Formula & Symmetry & Functional & Orientationally averaged effective hole mass (harmonic average) [m0] \\
\hline
YSi2TaO8 & I-4m2 & LDA & 2.383 \\
monoclinic GaAl$_{2}$PSb$_{2}$ & No. 8 & r2SCAN+D3(BJ)-ATM & 0.207 \\